First-principles data

ZrAu2Al [P63/mmc], (10-10) surface, 3.8 Å film | MS-B86bl (remark: doubtful: it includes the strain energy of another functional's geometry) | γ_surf 1.82 J m⁻²
Al2 Ca1 Mg1 Zn2 [P-3m1, #164], neutral magnesium vacancy defect, 36-atom cell, from the pure elements | r²SCAN+D3(BJ)-ATM | E_form 1.06 eV
La2 Mg1 O6 Si1(100) slab [I4/m, #87], 5.4 Å film | HSE06 hybrid DFT | γ_surf 1.04 J m⁻²
Hf1 O8 P2 Sr1 [C2/m, #12], arsenic substituting for phosphorus, 1 in 6 | HSE06 hybrid DFT | a 8.438 Å | b-axis lattice constant 5.358 Å | lattice constant c 7.576 Å | ⟨d⟩ from the doped site to its 4 NNs 1.678 Å | change in average atomic volume 1.366 %
Ba1 Rh2 Sb1(11-20) slab [R-3m, #166], 4.5 Å film | r²SCAN+rVV10+SOC | WF 3.69 eV
CaY3Si8 [P-4m2], neutral Y vacancy (site 1 of 2), 24-atom cell | GGA-PBEsol | electronic DOS in a window of about ±0.4 eV centered on the Fermi energy 0.338 states/eV per atom
Ga2 In1 Se2 Te1 [P1, #1], bromine substituting for selenium (site 4 of 4), 1 in 12 | HSE06+D3(BJ) | calculated largest energy gap near the Fermi level 1.038 eV | calculated occupied-unoccupied gap 0.000 eV
PtAu2 [P-3m1], (11-20) surface, 5.7 Å film | HSE06 hybrid DFT | electronic DOS in a window of about ±0.2 eV centered on the Fermi energy 0.277 states/eV per atom
Rb3K2CuP2 [R-3m] | HISS | C44 5.17 GPa | Poisson's ratio νH in the Hill approximation 0.298 | isotropic aggregate VP 3.281 km/s | transverse sound velocity vt of the polycrystalline aggregate 1.759 km/s | θD from elastic constants 186.2 K
Ba3Pd3Ga2SiGe6 [Fmm2] | PET-OMAD-S (machine-learned potential) | VRH shear modulus G 35.32 GPa | isotropic Young's modulus in the Voigt–Reuss–Hill (VRH) scheme 90.88 GPa | ω_max(Γ) of the simulation cell 268.0 1/cm | mixing energy relative to BaPdSiGe2 and BaPdGaGe2 in the I4mm structure -1.096 meV per atom | Poisson's ratio νH in the Hill approximation 0.286 | isotropic aggregate VP 4.099 km/s
Co2 Ni1 Pd2 [R3m, #160] | EAM (force field) | VRH shear modulus G 56.88 GPa | isotropic Young's modulus in the Voigt–Reuss–Hill (VRH) scheme 153.5 GPa | C11 266.2 GPa | C12 132.5 GPa | C13 113.3 GPa | C33 277.0 GPa
BaYIn2 [P4/mmm] | r²SCAN-L | electronic DOS in a window of about ±0.4 eV centered on the Fermi energy 0.659 states/eV per atom
Ba1 In1 Rh2(10-10) slab [P63/mmc, #194], 12.0 Å film | HISS | electronic DOS in a window of about ±0.2 eV centered on the Fermi energy 0.191 states/eV per atom
Al4 Ni1 Zn1(110) slab [I41/amd, #141], 10.2 Å film | r2SCAN meta-GGA | γ_surf 1.44 J m⁻²
K1 Na1 O2 Tl2 [Cm, #8] | HISS | calculated energy gap 1.99 eV
Al1 In1 N3 Sc1 [P2/m, #10], neutral indium vacancy defect (site 2 of 2), 48-atom cell | rMS-RPBEl (remark: doubtful) | net μ_spin per cell 1.037 μ_B
ZrSnSSe3 [Pm], sheet, 2 layers | HSE06+D3 | calculated minimum vertical band gap 1.683 eV
Cd2ZnWO6 [P21/c], (010) surface, 5.5 Å film | HSE06 hybrid DFT | VBM depth below vacuum 7.34 eV
Cu2 Ni1 Ti1(010) slab [P21/m, #11], 3.8 Å film | SevenNet-0 (machine-learned potential) | γ_surf 1.49 J m⁻²
zinc-blende gallium mononitride, selenium substituting for gallium, 1 in 16 | r2SCAN meta-GGA | net μ_spin per cell 1 μ_B | largest atomic spin magnetic moment 0.426 μ_B
D019 Ti3In [P63/mmc, #194], cadmium substituting for indium, 1 in 6 | r2SCAN meta-GGA | substitution energy E_sub 0.95 eV
LaCoGe3 [I4mm], (100) surface, 8.6 Å film | r2SCAN meta-GGA | WF 4.02 eV
Ag4 Sc1 Ti1 [P4/mmm, #123] | SevenNet-l3i5 (machine-learned potential) | cell volume per atom 18.3 Å³ per atom
Ta4B3Sn [P63/mmc], neutral B vacancy (site 1 of 2), 48-atom cell | HSE06 hybrid DFT | electronic DOS in a window of about ±0.4 eV centered on the Fermi energy 0.251 states/eV per atom
antiperovskite La3InC | LAK | cell volume per atom 30.4 Å³ per atom
Pt3 Si8 Ti4 Zr1 [Pm, #6], palladium substituting for platinum (site 2 of 3), 1 in 6 | HSE06 hybrid DFT | substitution energy E_sub 0.09 eV
Mo2 O6 V1(001) slab [P42/mnm, #136], 16.6 Å film | r2SCAN meta-GGA (remark: doubtful: the cell's symmetry or starting geometry may have kept it from a lower structure) | magnetic moment per atom 0.14 μB per atom
Al1 Mo1 Ti1 W1(110) slab [F-43m, #216], 6.6 Å film | rev-vdW-DF2 | WF 4.73 eV
Co4 Ir1 Ti1 [F-43m, #216], iron substituting for cobalt, 1 in 16 | rMS-RPBEl (remark: doubtful: it includes the strain energy of another functional's geometry) | substitution energy E_sub -0.18 eV
chalcopyrite zinc tin diphosphide [I-42d, #122], cobalt substituting for zinc, 12.5% Co | HSE06 hybrid DFT | calculated largest energy gap near the Fermi level 1.344 eV | calculated occupied-unoccupied gap 1.344 eV | net μ_spin per cell 2.998 μ_B | largest atomic spin magnetic moment 2.365 μ_B; vs lab value: undoped ZnSnP2 (I-42d): band gap 1.45 eV (298 K)
Al2CO [I-42d], S substituting for O, 1 in 8 | GGA-PBEsol | substitution energy E_sub 4.16 eV
Cd2SeTe [Pmn21], (100) surface, 8.9 Å film | bond-order (force field) | γ_surf 0.64 J m⁻²